1. monoclinic ordered Hf$_{1.5}$Zr$_{0.5}$TaWSi$_2$ in Pm: r2SCAN meta-GGA avg. distance from Hf to its 4 NNs 2.751 Å, avg. distance from Zr to its 4 NNs 2.747 Å
2. triclinic Ta$_4$HfV$_3$C$_6$ in P1: r2SCAN meta-GGA avg. distance from Hf to its 4 NNs 2.206 Å
3. monoclinic ordered Hf$_{0.5}$Zr$_{2.5}$PAs in Cm: r2SCAN meta-GGA avg. distance from Hf to its 4 NNs 2.693 Å, avg. distance from Zr to its 4 NNs 2.660 Å